hybrid DFT (HSE06) run on C dangling bond (backed by three C, a C on a Si site of the top layer) with added S near the interface of SiO2 on the polar faces of 4H-SiC (model 4), 1.1 Å into the 4H-SiC from interface 1, the Si face, (0001), of 4H-SiC against SiO2 (remark: one site in one model; its depth differs with its charge) finished: net spin moment (charge state 0) = 1 μB, length of the S atom's shortest bond, to C (charge state 0) = 1.781 Å, intrinsic atomic orbital (IAO) charge of the S atom (charge state 0) = 0.10 e, largest Hirshfeld spin of one atom, on S (charge state 0) = 0.76 μB